First-principles data

formula & symmetry & system & functional & remark & result & observed \\
\hline
AlCaPt2Zr & I-4m2, No. 119 & - & mBEEF & - & average volume per atom 20.6 Å3/atom & - \\
K2TlVSe4 & I-42m & - & HSE06 hybrid DFT & - & calculated energy gap 2.21 eV & - \\
RuPdSi & F-43m & - & r2SCAN meta-GGA & - & ΔEf -0.45 eV per atom & - \\
wurtzite AlAs & P63mc & at 3 GPa & r2SCAN meta-GGA & - & lowest optical phonon frequency at Γ (imaginary shown as negative) 72.68 cm^-1; orientation-averaged phonon thermal conductivity at 300 K 89.45 W m-1 K-1; phonon thermal conductivity κph in the plane normal to c at 300 K 90.00 W m-1 K-1; κph ∥ c at 300 K 88.34 W m-1 K-1; Tr(κL)/3 at 300 K with zero isotopic mass variance 89.45 W m-1 K-1 & AlAs (sphalerite, F-43m) at ambient pressure: thermal conductivity = 84 W/(m K) (300 K); AlAs (zincblende, F-43m) at ambient pressure: thermal conductivity = 0.8 W/(cm K), or 80 W/(m K) \\
CaFeS2O8 & C2/m & - & DFT (PBEsol) & without LO-TO splitting & top zone-centre optical mode 1199 cm^-1 & - \\
CdGaInO4 & R3m, No. 160 & in the InGaZnO4 lattice & PET-MAD-S 1.6 (machine-learned potential) & without LO-TO splitting & top zone-centre optical mode 733 cm^-1 & - \\
anatase-type NOTa & - & ε_biax = -1.5% in the (001) plane & HSE06 hybrid DFT & - & calculated energy gap 2.73 eV & unstrained NOTa (P21/c): band gap = 2.5 eV (approximate value) \\
Ca2Rh2Zn & Immm, No. 71 & - & BLYP & - & lowest optical phonon frequency at Γ (imaginary shown as negative) 96.07 cm^-1 & - \\
Po2SSeZn4 & I-4, No. 82 & +3% uniaxial deformation along [110] & PET-MAD-S 1.6 (machine-learned potential) & without LO-TO splitting & top zone-centre optical mode 267 cm^-1 & - \\
AuHfNiTi & P4mm, No. 99 & in the TiTaNiAu lattice & r2SCAN meta-GGA & - & resistivity ρ at 300 K 16.8 micro-ohm cm & - \\
HgZn7Se8 & P3m1 & - & PET-MAD-S 1.6 (machine-learned potential) & - & average volume per atom 23.5 Å3/atom & - \\
AsBiHg & R3m, No. 160 & - & DFT (PBEsol) & without LO-TO splitting & top zone-centre optical mode 163 cm^-1 & - \\
HfNbSi & Ima2, No. 46 & - & HSE06 hybrid DFT & - & average volume per atom 17.3 Å3/atom & - \\
Ge4S3Te & C2/m, No. 12 & - & r2SCAN meta-GGA & doubtful: the gap is so narrow that the bands may be inverted & conduction-band effective mass 0.09 mₑ & - \\
BaRh3Sn2 & P6/mmm, No. 191 & - & SOGGA & - & ΔEf -0.56 eV per atom & - \\
W5Ti3 & Pm & - & TPSS & doubtful: it includes the strain energy of another functional's geometry & ΔEf 0.07 eV per atom & - \\
AgIn3Sb2Te2 & P-4m2, No. 115 & ε_biax = +2% in the (001) plane & DFT (PBEsol) & - & lowest optical phonon frequency at Γ (imaginary shown as negative) 29.04 cm^-1 & - \\
Pt2Se5TeTi & Cm, No. 8 & in the ZrPt2Se5Te lattice & PBEsol+DMFT & - & largest long-lived d-shell local moment in the paramagnetic state 0.060 Bohr magnetons; largest instantaneous d-electron local moment 1.474 Bohr magnetons & - \\
TiZrSb & I4mm & - & HSE06 hybrid DFT & - & calculated energy gap 0.00 eV & - \\
F8InPd2 & C2/m, No. 12 & +1% uniaxial deformation along [010] & DFT (PBEsol) & without LO-TO splitting & top zone-centre optical mode 581 cm^-1 & - \\
NaLa2TaO6 & P21/c & -1.6% biaxial strain in the (010) plane & SG4 & - & strain energy per atom 3.973 meV atom⁻¹; mean in-plane normal stress in the tension-positive convention -2.740 GPa & - \\
tetragonal scheelite BiVO4 & I41/a & -1% uniaxial strain along [001] & GW (G0W0 from r²SCAN) & - & calculated energy gap 3.42 eV & - \\
Al3AsN2 & P3m1, No. 156 & in the Ga3N2As lattice & HSE06 hybrid DFT & - & density of states N(E) averaged over approximately EF ± 0.4 eV 0.070 states/eV per atom & - \\
CaNiSi2 & R-3m, No. 166 & - & HSE06 hybrid DFT & - & calculated energy gap 0.00 eV & - \\
AuIrS2 & R-3m, No. 166 & - & r²SCAN0 & - & calculated energy gap 2.91 eV & - \\
In3V2 & C2/m, No. 12 & - & HSE06 hybrid DFT & without LO-TO splitting & top zone-centre optical mode 335 cm^-1 & - \\
Sc2GaN3 & Pmmn & - & r2SCAN meta-GGA & - & ΔEf -1.52 eV per atom & - \\
AgCd2InS4 & I-42m, No. 121 & - & r2SCAN meta-GGA & - & reciprocal of the direction-averaged inverse hole effective mass 0.391 mₑ & - \\
LiAlS2 & I-42d & - & r²SCAN0 & - & calculated energy gap 5.53 eV & - \\
CuInAl3GaO8 & R3m & - & HSE06 hybrid DFT & without LO-TO splitting & top zone-centre optical mode 787 cm^-1 & - \\
GaIn3 & I4/mmm, No. 139 & - & r2SCAN meta-GGA & - & ΔEf 0.07 eV per atom & - \\
gamma-triphosphorus pentanitride & Imm2, No. 44 & at 16 GPa & PET-OMat-S (machine-learned potential) & - & orientation-averaged phonon thermal conductivity at 300 K 106.7 W m-1 K-1; Tr(κL)/3 at 300 K with zero isotopic mass variance 107.0 W m-1 K-1 & - \\